Compound  Space group  Method  Result
GdMg  P4/mmm, #123  r2SCAN  mean Bader charge (Gd) 0.56 e; mean Bader charge (Mg) -0.56 e
K2CeSi3O9  P63/m, #176  r2SCAN  mean Bader charge (K) 0.89 e; mean Bader charge (Ce) 2.52 e; mean Bader charge (Si) 3.32 e; mean Bader charge (O) -1.58 e
YIr  Pnma, #62  r2SCAN  mean Bader charge (Y) 1.68 e; mean Bader charge (Ir) -1.68 e
BaNiSi3  I4mm  r2SCAN  mean Bader charge (Ba) 1.17 e; mean Bader charge (Ni) -0.55 e; mean Bader charge (Si) -0.21 e
CdAtBr  P21/m, #11  r²SCAN+rVV10  mean Bader charge (Cd) 0.92 e; mean Bader charge (At) -0.35 e; mean Bader charge (Br) -0.57 e
SrScO(BO3)  Pnma  r2SCAN  mean Bader charge (Sr) 1.64 e; mean Bader charge (Sc) 2.12 e; mean Bader charge (B) 2.41 e; mean Bader charge (O) -1.54 e
MoO(P2O7)  P21/c, #14  r2SCAN  mean Bader charge (Mo) 2.92 e; mean Bader charge (P) 3.88 e; mean Bader charge (O) -1.33 e
CsDyCdSe3  Cmcm  r²SCAN+rVV10  mean Bader charge (Cs) 0.81 e; mean Bader charge (Dy) 1.90 e; mean Bader charge (Cd) 0.65 e; mean Bader charge (Se) -1.12 e
Ba6SnN2  C2/c  r²SCAN+rVV10  mean Bader charge (Ba) 0.96 e; mean Bader charge (Sn) -2.17 e; mean Bader charge (N) -1.79 e
Bi2NiCrO6  P21/c, #14  r²SCAN+U  mean Bader charge (Bi) 2.02 e; mean Bader charge (Ni) 1.35 e; mean Bader charge (Cr) 1.94 e; mean Bader charge (O) -1.22 e
Y2Mg7  R-3m  r2SCAN  mean Bader charge (Y) 1.25 e
CsCl-type LiAu  Pm-3m  r2SCAN  mean Bader charge (Li) 0.86 e; mean Bader charge (Au) -0.86 e
Hf2InSb3  P-4m2  r2SCAN  mean Bader charge (Hf) 1.45 e; mean Bader charge (In) -0.16 e; mean Bader charge (Sb) -0.92 e
Ag7Au3Sb  P3m1, #156  r2SCAN  mean Bader charge (Ag) 0.06 e; mean Bader charge (Au) -0.23 e; mean Bader charge (Sb) 0.26 e
ordered Cs1.5Rb0.5CoCl4  P-3m1, #164  r²SCAN+U+rVV10  mean Bader charge (Cs) 0.89 e; mean Bader charge (Rb) 0.84 e; mean Bader charge (Co) 1.22 e; mean Bader charge (Cl) -0.74 e
La4SnSb2  I-42d  r²SCAN+rVV10  mean Bader charge (La) 1.33 e; mean Bader charge (Sn) -1.83 e; mean Bader charge (Sb) -1.74 e